DFT results

compound	symmetry	method	remark	calculated band gap E_g [eV]
La2ZrIr4Ge3	P-4m2	r2SCAN meta-GGA	-	0.00
Rb2SiSe4	C2/m	HSE06 hybrid DFT	-	2.67
Ba4SrU3O12	C2	HSE06 hybrid DFT	-	1.93
NaZnO	C2/m	HSE06 hybrid DFT	-	1.59
CrFe	P4/nmm	r2SCAN meta-GGA	-	0.00
Cs3PaSe8	I-42m	HSE06 hybrid DFT	-	2.31
K6OBr4	R-3c	HSE06 hybrid DFT	-	3.04
W(PO4)2	P-3m1	r²SCAN+rVV10	-	2.14
C10H11ClN2OS	P-1	HSE06 hybrid DFT	-	4.02
AgCrTiS4	P2	HSE06 hybrid DFT	-	1.17
PN4H8At	P4/nbm	HSE06 hybrid DFT	-	4.38
GeSiAsP	P3m1	HSE06 hybrid DFT	-	0.72
Tl5IF4	C2/m	HSE06 hybrid DFT	-	2.51
Zr2Ru6C	Fm-3m	r2SCAN meta-GGA	-	0.00
TlCaSbI6	P312	r²SCAN+rVV10	-	2.17
RbNbCl6	C2/c	HSE06 hybrid DFT	-	3.31
DyCu(TeO3)2Cl	P21/c	HSE06 hybrid DFT	4f levels left out	3.85
TaCo3Ga2	P4/mmm	r2SCAN meta-GGA	-	0.00
NiSc2B4O10	P21/c	HSE06 hybrid DFT	-	5.14
BaSn2I6	R-3m	HSE06 hybrid DFT	-	2.34
LiFeBr4	I-4	HSE06 hybrid DFT	-	2.99
Ra2LuReO6	Fm-3m	r2SCAN meta-GGA	-	0.00
MgCrTiS4	Imma	HSE06 hybrid DFT	-	1.38
LaFe10Si2	Immm	r2SCAN meta-GGA	-	0.00